Computed values

Calculations on a Se vacancy (V_Se) in trigonal ordered Mg0.5Zn0.5Se0.5S0.5 [P3m1] (in the growth that favours it most) with r2SCAN with HSE06 band edges (remark: further charges may be stable) yield a formation energy with Fermi level in mid gap of 1.93 eV. With r2SCAN with HSE06 band edges, we obtain for an As-on-Zn antisite defect (As_Zn) in monoclinic Zn4O9As2 [P21/c] (site 4e at 0.4 0.02 0.85, in the growth that favours it most) (remark: further charges may be stable) a formation energy with Fermi level in mid gap of 1.02 eV.